Computed values

1. amorphous SiO2 with 4.1 OH per nm², reaction O-[C3H9Si]* + Ru(EtCp)2 → O-Ru(EtCp)* + [C3H9Si]EtCp (Ru(EtCp)2 = bis(ethylcyclopentadienyl)ruthenium) at a full inhibitor layer of (dimethylamino)trimethylsilane (bound by SiMe3(NMe2) + H* → SiC3H9* + C2H7N; 2.8 per nm²), less one molecule per cell,, 1.45 nm² cell: HSE06-D3(BJ)//r2SCAN+rVV10 (remark: not checked against measurements; a higher saddle may lie on the way; from a constrained structure, not a true saddle; one patch of a glass that a learned potential made; the slab has a lower form) transition-state energy (relative to the separated reactants) 3.36 eV, activation barrier (from the adsorbed state) 4.20 eV